* trigonal LuSnSbO₆ (P312): r2SCAN meta-GGA atomic volume 12.2 Å³ per atom